## gaseous LaH, name: lanthanum monohydride
binary-encounter-Bethe (BEB) theory on Hartree-Fock orbitals with an ωB97M-V threshold results
remark: not checked against measurements; its ionization threshold is unsure; Hartree-Fock's electronic state may differ from DFT's; spin-contaminated
maximum total electron ionization cross section σ<sub>max</sub>: 9.59 Å²
peak position of the electron-impact ionization cross section: 38 eV

## bare TiO<sub>2</sub>-terminated tetragonal SrTiO<sub>3</sub>(001), etch step *OH + *OH → *O + H2O(g) (H2O forming from OH and a neighbouring OH; once the site has reacted with 2 HBr), 1.21 nm² cell
HSE06-D3(BJ)//r²SCAN+rVV10 results
remark: not checked against measurements; the initial surface may have a lower form
ΔE<sub>r</sub> for forming the separated products: 2.06 eV
energy change of the surface reaction up to the adsorbed products, without desorption: 0.82 eV

## AlN(10-10), with one OH on each top Al and one H on each top N, after replacing 6.5 OH per nm² by F, reaction OH(surface) + 1/2 F2(g) → F(surface) + 1/2 O2(g) + 1/2 H2(g), 0.93 nm² cell
HSE06//r²SCAN+rVV10 results
remark: not checked against measurements; the starting surface has a lower form
integral reaction energy at this coverage, averaged from zero coverage: -0.77 eV

## bare (111)-oriented copper surface, C atom (bonded to 2 C and S) of intact adsorbed PhSH, coverage 1.14 per nm²
r²SCAN on r²SCAN+rVV10 geometries results
Q<sub>Bader</sub> of C (ground state): -0.30 e
Bader charge of C with the core hole (hole charge included): -1.27 e
screening electrons gained by the adsorbate with the core hole (Bader count, which overstates charge transfer): 0.73

## amorphous SiO<sub>2</sub> with 4.1 OH per 100 Å² of surface, reaction Ru(tmm)(CO)3 → Ru(tmm)(CO)2* + CO (Ru(tmm)(CO)3 = tricarbonyl(trimethylenemethane)ruthenium) at a full inhibitor layer of trimethoxy(propyl)silane (bound by Si(nPr)(OMe)3 + H* → SiC5H13O2* + CH4O; 2.8 per nm²), 1.45 nm² cell, gas at 10 Pa
transition-state theory on r²SCAN+rVV10 results
remark: not checked against measurements; a structure isn't fully relaxed; from a constrained structure, not a true saddle; one patch of a glass that a learned potential made; the slab has a lower form; with estimated vibrations
log10 of the forward prefactor in s⁻¹ at 250 °C, with the adsorbed state as the initial state: 11.9
log10 of the surface reaction rate constant relative to the adsorbed state, k in s⁻¹, T = 250 °C: -50.3

## the aqueous cleavage of the Ge-O bond of Ge(OH)2F-OGe(OH)3 (a cluster model of GeO2) by HF2⁻, 3 further explicit waters, etchant at 1 mol/L, associative path
r²SCAN-D4/SMD//B3LYP-D4 results
remark: this method missed its lab check
TS4 Gibbs energy ΔG referenced to the separate reactants at 25 °C (Ge–O bond rupture): -17.6 kJ mol⁻¹
ΔG(separated reactants → product complex) at 25 °C: -42.7 kJ mol⁻¹

## wurtzite-structure AlN containing 12.5 at.% calcium and 12.5 at.% titanium relative to total cations, stress-free, one quasi-random Al36Ca6Ti6N48 cell, lowest unconstrained path found for polarization reversal in 48 formula units
LDA results
remark: not checked against measurements
transition-state energy for polarization switching, relative to the initial polar state: 58.3 meV per formula unit

## O vacancy with 2 added F atoms near the amorphous HfO<sub>2</sub>/amorphous In<sub>2</sub>O<sub>3</sub> interface, 2.4 Å into the amorphous In2O3 from interface 1
HSE06 results
remark: one site in one model; a lower structure may be missing; not checked against measurements
passivation reaction energy at the midgap Fermi level of amorphous In<sub>2</sub>O<sub>3</sub>, chemical potential set by F<sub>2</sub> molecules (negative if exothermic): -4.41 eV
passivation reaction energy (negative if exothermic) from 2 HF, releasing H<sub>2</sub>, Fermi level at mid-gap of amorphous In<sub>2</sub>O<sub>3</sub>: 1.40 eV

## Ru (0001), bare, reaction MoCl5 → MoCl4* + Cl* at a full inhibitor layer of 3-hexyne (bound by hexyne → C6H9* + ½ H2; 3.2 per nm²), less one molecule per cell,, 1.57 nm² cell
optB88-vdW//r²SCAN+rVV10 results
remark: not checked against measurements; an unconfirmed saddle
transition-state energy relative to the separated reactants: -1.63 eV
activation barrier relative to the adsorbed state: 0.57 eV
ΔE<sub>TS</sub>, inhibited minus uninhibited surface, each at its best site: 3.32 eV

## Ta in place of one Ru atom 1.3 Å below the Al-terminated RuAl(100) surface
r²SCAN+rVV10 on rescaled rev-vdW-DF2 geometries results
remark: the same calculation in rev-vdW-DF2 missed its lab check on pure metals
reaction energy ΔE for host + Ta(s) → Ta-substituted host + Ru(s): 1.62 eV
solute segregation energy (zero at the corresponding site 4.3 Å deep, negative where this site is more stable): 1.21 eV

## gas-phase dissociation BMe(NEtMe) → B(NEtMe) + CH3
PBE0-D3(BJ)//ωB97X-D3(BJ) results
remark: not checked against measurements
0 K bond dissociation energy: 3.14 eV

## gas-phase reaction InMe2(nBu) → InHMe2 + C4H8, C4H8: 1-butene
r²SCAN-D4//PBE0-D3(BJ) results
remark: not checked against measurements
heat of reaction at 298 K (ΔH, negative if exothermic): 94.6 kJ mol⁻¹

## gaseous CH3NHCNCH3
ωB97M-V//ωB97X-D3(BJ) results
remark: not checked against measurements
AEA: 0.88 eV

## HfZrO4 (space group Cmmm), interstitial As, with the pure elements as reservoirs
r²SCAN with HSE06 band edges results
remark: a lower state may be missing; the guest may have taken a host atom's site; not checked against measurements
E<sub>form</sub> (E<sub>F</sub> at midgap): 3.44 eV
equilibrium charge state for a mid-gap Fermi level: 3 e

## gas-phase dissociation TaCl3(NEtMe)⁻ → TaCl2(NEtMe)⁻ + Cl
ωB97M-V//ωB97X-D3(BJ) results
remark: not checked against measurements; a ground state's spin is unsure; spin-contaminated
dissociation energy D_0: 4.92 eV

## short-circuited thin-film capacitor of (001)-oriented P4mm PbTiO<sub>3</sub> contacted by the RuO<sub>2</sub> planes of two SrRuO<sub>3</sub>(001) electrodes, 17 cation planes thick, ending in PbO, at -3% biaxial strain, cubic perovskite SrRuO3 strained to fit the film, abrupt single-domain model, planes counted from the interface that the polarization points away from
r²SCAN+rVV10 results
remark: not checked against measurements
layer-resolved out-of-plane cation–anion polar shift (cation layer 7): 0.59 angstrom
layer-resolved out-of-plane cation–anion polar shift (cation layer 8): 0.44 angstrom
layer-resolved out-of-plane cation–anion polar shift (cation layer 9): 0.59 angstrom
layer-resolved out-of-plane cation–anion polar shift (cation layer 10): 0.44 angstrom
layer-resolved out-of-plane cation–anion polar shift (cation layer 11): 0.60 angstrom
layer-resolved out-of-plane cation–anion polar shift (cation layer 12): 0.45 angstrom